Simulation summary

Task: estimate the LDA (Quantum ESPRESSO, on a learned potential's structure, mesh ang: 32) result for a 2-fold supercell of the Σ11(113) grain boundary in iridium with phosphorus replacing the host atom at the most spacious site.
Answer: segregation energy per defect -0.52 eV

Q: What does r²SCAN give for a Σ5(310) copper grain boundary containing a tight-site vacancy, with C segregated to interstitial position 1 and O to the loose substitutional site?
A: The segregation energy per defect is -0.9 eV and the excess volume is 1.40 Å.

Task: estimate the r²SCAN result for the C-decorated Σ3(111) boundary in Mo (interstitial position 1, 2× supercell).
Answer: segregation energy per defect -2.38 eV and excess volume 0.377 Å

Task: estimate the PET-MAD (a learned potential) result for a (10-13) grain boundary in ruthenium with carbon occupying interstitial position 1.
Answer: segregation energy per defect -0.98 eV and excess volume 0.264 Å

Q: What does r²SCAN give for the Rh Σ9(221) GB co-doped interstitially with B at position 1, O at position 2 and S at position 3?
A: The segregation energy per defect is -1.05 eV, the boundary energy is -1.16 J/m², the excess volume is 1.39 Å and the specific resistance is 0.849 fΩ m².

Q: What does r²SCAN give for a Σ5(310) grain boundary in Cu with S in hole 1 and S for its roomy atom?
A: The segregation energy per defect is -1.34 eV and the excess volume is 1.95 Å.

Q: What does LDA (Quantum ESPRESSO, on a learned potential's structure, mesh ang: 32) give for a Σ9(114) iridium grain boundary with phosphorus in interstice 1 and hydrogen in interstice 3?
A: The segregation energy per defect is -1.27 eV and the boundary energy is 0.61 J/m².

Task: estimate the r²SCAN (VASP, on a learned potential's structure, coarse mesh) result for a Σ5(210) grain boundary in Cu with C in hole 1 and C in hole 2.
Answer: segregation energy per defect -1.39 eV and boundary energy -2.11 J/m²

Q: What does r²SCAN (VASP, on a learned potential's structure, cutoff ev: 450, mesh ang: 32) give for a Σ17(410) grain boundary in Cu with substitutional O at the loose site?
A: The segregation energy per defect is -0.95 eV.

Task: estimate the r²SCAN result for a (11-23) ruthenium grain boundary with the atom at the spacious site removed.
Answer: segregation energy per defect -2.20 eV, boundary energy 2.218 J/m², excess volume 0.325 Å and specific resistance 0.763 fΩ m²

Task: estimate the r²SCAN result for a Σ5(310) grain boundary in W with H in hole 1.
Answer: segregation energy per defect -1.06 eV, boundary energy 1.32 J/m² and excess volume 0.372 Å

Task: estimate the PET-MAD (a learned potential, grain ang: 11) result for a Σ13(134) grain boundary in Mo with O in hole 3 and C for its roomy atom and its tight atom taken out.
Answer: segregation energy per defect -1.38 eV, boundary energy 0.77 J/m² and excess volume 1.15 Å

Q: What does HSE06 (our DFT code, on a learned potential's structure, coarse mesh) give for a Σ19(116) grain boundary in W with B in hole 2?
A: The segregation energy per defect is -4.07 eV and the boundary energy is 0.94 J/m².

Task: estimate the r²SCAN (our DFT code, on a learned potential's structure, mesh ang: 32) result for a Σ11(332) grain boundary in Rh, second form, with C in hole 1 and S for its roomy atom and C for its tight atom.
Answer: segregation energy per defect -0.41 eV and boundary energy 0.88 J/m²

Q: What does PET-OMATPES (a learned potential) give for the P-doped Co Σ11(113) grain boundary (substitution at the loose site)?
A: The segregation energy per defect is -0.45 eV, the boundary energy is -0.12 J/m² and the excess volume is 0.969 Å.

Q: What does HSE06 (our DFT code, on a learned potential's structure, mesh ang: 24) give for the H-decorated Σ11(113) boundary in Ir (interstitial position 1)?
A: The segregation energy per defect is -0.4 eV and the boundary energy is 0.17 J/m².

Task: estimate the r²SCAN (our DFT code, grain ang: 17, mesh ang: 45, relaxed ang: 9) result for a Σ27(115) Co GB with O_i in cavity 1.
Answer: segregation energy per defect -1.02 eV and boundary energy 0.2 J/m²

Task: estimate the PET-MAD (a learned potential) result for a Σ5(210) grain boundary in Mo with S for its tight atom.
Answer: segregation energy per defect -1.91 eV, boundary energy 0.57 J/m² and excess volume 0.852 Å

Q: What does LDA (VASP, on a learned potential's structure, mesh ang: 32) give for a (21-30) grain boundary in ruthenium with oxygen occupying interstitial position 1?
A: The segregation energy per defect is -2.42 eV.

Task: estimate the HSE06 (our DFT code, on a learned potential's structure, coarse mesh) result for the Cu Σ7(123) GB with interstitial S at site 3 and substitutional C at the compressed site (2× supercell).
Answer: segregation energy per defect -0.69 eV and boundary energy 0.39 J/m²

Task: estimate the r²SCAN (our DFT code, on a learned potential's structure, mesh ang: 32) result for the O-doped Mo Σ5(310) GB (interstitial site 1).
Answer: segregation energy per defect -1.74 eV

Q: What does r²SCAN (our DFT code, on a learned potential's structure, mesh ang: 32) give for a Σ11(332) grain boundary in Mo with a vacancy at its most open atomic site?
A: The segregation energy per defect is -3.06 eV and the boundary energy is 1.956 J/m².

Task: estimate the LDA (VASP, on a learned potential's structure, mesh ang: 32) result for the Ir Σ27(115) GB with interstitial B at site 1 and with S and Si substituting for Ir at the expanded and compressed sites respectively.
Answer: segregation energy per defect -1.57 eV and boundary energy -0.1 J/m²

Task: estimate the r²SCAN (VASP, on a learned potential's structure, cutoff ev: 450, mesh ang: 32, semicore: True) result for a Σ27(552) CSL boundary in molybdenum with interstice 2 occupied by C and the tight-site host atom replaced by S.
Answer: segregation energy per defect -2.40 eV